When the reaction [C2F3O2]* + HfCl4 → Cl* + [C2F3O2]HfCl3 at a full inhibitor layer of CF3COOH (bound by CF3COOH + OH* → C2O2F3* + H2O; 3.4 per nm²) on amorphous SiO2 with 4.1 OH per nm² (1.45 nm² cell, gas at 10 Pa) is calculated with transition-state theory on HSE06-D3(BJ)//r2SCAN+rVV10 (remark: not checked against measurements; an unconfirmed saddle; one patch of a glass that a learned potential made; the slab has a lower form; with estimated vibrations), the log10 of the net rate per site in s⁻¹ at 150 °C, ignoring competing reactions is -9.8, the log10 of the net rate per site in s⁻¹ at 250 °C, ignoring competing reactions is -8.1 and the log10 of the net rate per site in s⁻¹ at 350 °C, ignoring competing reactions is -6.9.